When tetragonal RbAg2VS4 (space group I-42m, #121) is calculated with DFT-HSE06, the theoretical min. direct gap is 0.57 eV.